{"formula": "gas-phase dissociative ionization e⁻ + Te(NEt2)(OH) → Te(OH)⁺ + NEt2 + 2 e⁻", "xc": "CCSD(T)//ωB97X-D3(BJ)", "remark": "not checked against measurements", "thermochemical threshold energy at 0 K [eV]": 10.62}
{"formula": "the gas-phase dissociative electron attachment e⁻ + SiCl3(OSiMe3) → SiCl2(OSiMe3)⁻ + Cl", "xc": "CCSD(T)//ωB97X-D3(BJ)", "remark": "not checked against measurements", "thermochemical threshold energy at 0 K [eV]": 2.28}
{"formula": "the gas-phase dissociative electron attachment e⁻ + PH2(hmds) → PH2 + hmds⁻", "case": "hmds: bis(trimethylsilyl)amido", "xc": "ωB97M-V//ωB97X-D3(BJ)", "remark": "not checked against measurements", "thermochemical threshold energy at 0 K [eV]": 0.83}
{"formula": "gas-phase ion-pair formation e⁻ + HfCl(NMe2) → HfCl⁻ + NMe2⁺ (rearranged) + e⁻", "xc": "CCSD(T)//ωB97X-D3(BJ)", "remark": "not checked against measurements; the spin-orbit correction may lower a closed shell slightly too much", "thermochemical threshold energy at 0 K [eV]": 9.54}
{"formula": "gas-phase dissociative electron attachment e⁻ + TiH(iPr)3 → TiH(iPr)2⁻ (rearranged) + iPr", "xc": "ωB97M-V//ωB97X-D3(BJ)", "remark": "not checked against measurements", "thermochemical threshold energy at 0 K [eV]": 1.62}
{"formula": "gas-phase dissociative electron attachment e⁻ + Mo(vtms)(CO)5 → Mo(vtms)(CO)4⁻ + CO", "case": "vtms: vinyltrimethylsilane", "xc": "r2SCAN-D4//ωB97X-D3(BJ)", "remark": "not checked against measurements", "thermochemical threshold energy at 0 K [eV]": -0.34}
{"formula": "gas-phase dissociative electron attachment e⁻ + Co(CO)2(NO)(NMe3) → Co(CO)2(NO)⁻ + NMe3", "xc": "ωB97M-V//ωB97X-D3(BJ)", "remark": "not checked against measurements; spin-contaminated", "thermochemical threshold energy at 0 K [eV]": -0.46}
{"formula": "gas-phase dissociative electron attachment e⁻ + YCl3(NMe3) → YCl2(NMe3) + Cl⁻", "xc": "PBE0-D3(BJ)//ωB97X-D3(BJ)", "remark": "not checked against measurements", "thermochemical threshold energy at 0 K [eV]": 2.15}
{"formula": "gas-phase dissociative ionization e⁻ + HfCl(NMe2) → HfCl + NMe2⁺ (rearranged) + 2 e⁻", "xc": "ωB97M-V//ωB97X-D3(BJ)", "remark": "not checked against measurements; the spin-orbit correction may lower a closed shell slightly too much", "thermochemical threshold energy at 0 K [eV]": 9.79}
{"formula": "ReO2F2⁺ formation from gas-phase ReO2F3 (e⁻ + ReO2F3 → ReO2F2⁺ + F + 2e⁻)", "xc": "CCSD(T)//ωB97X-D3(BJ)", "remark": "not checked against measurements; some of this molecule's thresholds have a large triples correction", "thermochemical threshold energy at 0 K [eV]": 13.39}
{"formula": "the gas-phase dissociative ionization e⁻ + PCl2(hmds) → PCl(hmds)⁺ + Cl + 2 e⁻", "case": "hmds: bis(trimethylsilyl)amido", "xc": "r2SCAN-D4//ωB97X-D3(BJ)", "remark": "not checked against measurements", "thermochemical threshold energy at 0 K [eV]": 9.78}
{"formula": "gas-phase dissociative ionization e⁻ + Te(tBu)Cl → TeCl + tBu⁺ + 2 e⁻", "xc": "PBE0-D3(BJ)//ωB97X-D3(BJ)", "remark": "not checked against measurements", "thermochemical threshold energy at 0 K [eV]": 8.73}
{"formula": "the gas-phase dissociative electron attachment e⁻ + IrCp(CO)(thf) → Ir(CO)(thf)⁻ + Cp", "case": "thf: tetrahydrofuran", "xc": "PBE0-D3(BJ)//ωB97X-D3(BJ)", "remark": "not checked against measurements", "thermochemical threshold energy at 0 K [eV]": 2.29}
{"formula": "the gas-phase dissociative electron attachment e⁻ + SbCl3(SMe2) → SbCl2(SMe2)⁻ (as loosely held pieces) + Cl", "xc": "B2GP-PLYP-D3(BJ)//ωB97X-D3(BJ)", "remark": "not checked against measurements; a ground state's spin is unsure", "thermochemical threshold energy at 0 K [eV]": 1.61}
{"formula": "the gas-phase dissociative electron attachment e⁻ + BMe2(dmp) → BMe2⁻ + dmp", "case": "dmp: 3-dimethylaminopropyl", "xc": "r2SCAN-D4//ωB97X-D3(BJ)", "remark": "not checked against measurements", "thermochemical threshold energy at 0 K [eV]": 4.63}
{"formula": "gas-phase ion-pair formation e⁻ + CoCp(SMe2) → CoCp⁻ + Me2S⁺ + e⁻", "xc": "ωB97M-V//ωB97X-D3(BJ)", "remark": "not checked against measurements; a structure keeps a stray imaginary mode", "thermochemical threshold energy at 0 K [eV]": 9.26}
{"formula": "gas-phase dissociative ionization e⁻ + Ni(vtms)(CO)3 → Ni(vtms)(CO)2 + CO⁺ + 2 e⁻", "case": "vtms: vinyltrimethylsilane", "xc": "PBE0-D3(BJ)//ωB97X-D3(BJ)", "remark": "not checked against measurements", "thermochemical threshold energy at 0 K [eV]": 14.66}
{"formula": "gas-phase dissociative ionization e⁻ + Mg(NH2)(NEt2) → Mg(NH2)⁺ + NEt2 + 2 e⁻", "xc": "CCSD(T)//ωB97X-D3(BJ)", "remark": "not checked against measurements", "thermochemical threshold energy at 0 K [eV]": 10.22}
{"formula": "gas-phase dissociative electron attachment e⁻ + LaCl2(OEt) → LaCl(OEt) + Cl⁻", "xc": "r2SCAN-D4//ωB97X-D3(BJ)", "remark": "not checked against measurements", "thermochemical threshold energy at 0 K [eV]": 1.68}
{"formula": "gas-phase dissociative ionization e⁻ + W(NtBu)2(NMe2) → W(NtBu)2 + NMe2⁺ (rearranged) + 2 e⁻", "xc": "ωB97M-V//ωB97X-D3(BJ)", "remark": "not checked against measurements; spin-contaminated", "thermochemical threshold energy at 0 K [eV]": 9.68}
{"formula": "the gas-phase dissociative ionization e⁻ + ZrCp(NMe2) → ZrCp + NMe2⁺ (rearranged) + 2 e⁻", "xc": "ωB97M-V//ωB97X-D3(BJ)", "remark": "not checked against measurements; a ground state's spin is unsure", "thermochemical threshold energy at 0 K [eV]": 9.57}
{"formula": "gas-phase dissociative electron attachment e⁻ + PMe2(NiPr2) → PMe(NiPr2) + CH3⁻", "xc": "ωB97M-V//ωB97X-D3(BJ)", "remark": "not checked against measurements", "thermochemical threshold energy at 0 K [eV]": 3.00}
{"formula": "the gas-phase ion-pair formation e⁻ + Sn(allyl)Cl3 → SnCl3⁻ + allyl⁺ + e⁻", "xc": "CCSD(T)//ωB97X-D3(BJ)", "remark": "not checked against measurements", "thermochemical threshold energy at 0 K [eV]": 6.30}
{"formula": "the gas-phase dissociative electron attachment e⁻ + SiCl3(StBu) → SiCl2(StBu) + Cl⁻", "xc": "CCSD(T)//ωB97X-D3(BJ)", "remark": "not checked against measurements", "thermochemical threshold energy at 0 K [eV]": 1.09}